Computed values

| Compound | Case | Method | Cu 2p3/2 binding energy (referenced to the Fermi level, calibrated to one measured line) [eV] | Cu 2p3/2 BE shift from the substrate signal [eV] |
|---|---|---|---|---|
| clean Cu(111) surface | surface Cu atom (bonded to 9 Cu, and to 2 C of the adsorbate; 0.2 Å above the adsorbate-free surface's top heavy atom) beside intact adsorbed C2H4, areal coverage of 1.14 per square nanometer | RPBE ΔSCF on r²SCAN+rVV10 geometries | 933.01 | 0.20 |